Simulation summary

According to GGA-PBEsol, In4AlBN6 (P3m1) has a volume per atom of 13.1 Å³/atom.
At the GGA-PBEsol level, SrPbHfTiO6 (I-4) (+1% biaxial strain in the (100) plane) (remark: doubtful) shows an electron band mass of 0.85 m_e.